With GGA-PBE, we obtain for V7WCN5 (Amm2) a volume of 9.9 Å³ per atom.